Simulation summary

We ran r²SCAN+rVV10 on orthorhombic ordered Zr1.5Ti0.5VGe2 in #38 and found that its ΔE_f is -0.7 eV/atom.

We ran GGA-PBEsol on tetragonal CrPt6Au in #123 (AFM, alternating (001) planes) and found that its theoretical bandgap is 0.0 eV.

We ran GGA-PBEsol on Ga3AlBN5 in R3m and found that its hole effective mass (harmonic mean over directions) is 0.567 m0.

We ran GGA-PBEsol on rhombohedral La3Au3AsP2H3 in #146 and found that its volume per atom is 17 Å³ per atom.

When CaC4O4 in I41/amd (+1.6% uniaxial strain along [100], other dimensions held) is calculated with r²SCAN, the strain energy is 0.991 meV/atom and the uniaxial stress (tension positive) is 1.781 GPa.

When tetragonal Fe7Au9 in #139 is calculated with EAM (force field) (remark: not the ground state; doubtful: it relaxed to a cell whose proportions differ from the given one's by over 8%), the lowest zone-centre optic mode frequency (negative when imaginary) is 45.51 1/cm.

When hexagonal Co4PdPt3 in #187 is calculated with GGA-PBEsol, the magnetic moment is 1.1 μ_B/atom.

We ran LDA (VWN) on tetrataenite (NiFe) (+2.25% axial strain in the [110] direction) and found that its density of states N(E) averaged over approximately E_F ± 0.2 eV is 0.703 states/eV per atom, its Fermi velocity averaged over the Fermi surface is 4.211 10⁵ m/s, its degree of spin polarisation around E_F is -25.09 % and its highest spin magnetic moment among all atomic sites is 2.501 Bohr magnetons. Measurements on unstrained Fe0.5Ni0.5 (alloy, Fm-3m) find an ordered moment of 2.6 μB (for Fe, neutron diffraction and magnetometry).

When tetragonal LiZn2AlSe4 in #82 (lattice fixed to that of LiCd2AlSe4) is calculated with r²SCAN, the theoretical bandgap is 2.0 eV.

When tetragonal Nb3WFe2 in #123 (AFM, alternating (100) planes) is calculated with LDA (remark: doubtful: it includes the strain energy of another functional's geometry), the energy difference E − E(FM start) is -20.09 meV per Fe atom.

We ran PET-OMat-S (machine-learned potential) on Mg2Hg2S3Te in Pmmm and found that its volume per atom is 22 Å³ per atom.

When orthorhombic ordered AlTe0.5Se0.5 in #46 is calculated with GGA-PBEsol, the density of states N(E) averaged over approximately E_F ± 0.4 eV is 0.093 states/eV per atom.

We ran r²SCAN+rVV10 on p-chloranil (C6Cl4O2) (under 3 GPa pressure) and found that its theoretical smallest valence-to-conduction band gap at the same k-point is 1.371 eV.

When MnP-type RuP (under 4 GPa pressure) is calculated with r²SCAN, the volume per atom is 13 Å³ per atom.

We ran WC on cubic TiBiO3 in #221 and found that its theoretical bandgap is 0.0 eV.

When orthorhombic MoCoNi2Si5 in #44 is calculated with HLE17, the density of states N(E) averaged over approximately E_F ± 0.2 eV is 0.528 states/eV per atom.

When hexagonal Na3Ba3P2Bi in #189 (under 3 GPa pressure) is calculated with HSE, the volume per atom is 28 Å³ per atom.

When monoclinic Nb12WO33 in #5 is calculated with optB88-vdW, the theoretical bandgap is 2.2 eV.

When rhombohedral NaScPb2O6 in #146 is calculated with vdW-DF-C09, the volume per atom is 14 Å³ per atom.

We ran r²SCAN on trigonal YZn2O6 in #162 and found that its Im(ñ) at 589 nm is 2.778 and its Im(ñ) at 193 nm is 0.134.

When MnAg3Se4 in I-42m (spins ferromagnetic) is calculated with EV93, the magnetic moment is 0.3 μ_B/atom.

We ran HSE on tetragonal ordered ZnS0.2Te0.8 in #82 and found that its volume per atom is 27 Å³ per atom.

When orthorhombic Hf2Sc4CuAu in #47 is calculated with r²SCAN, the volume per atom is 21 Å³ per atom.

We ran PBEsol+D3(BJ) on Zn4STe3 in P-43m and found that its conduction-band effective mass is 0.10 m0.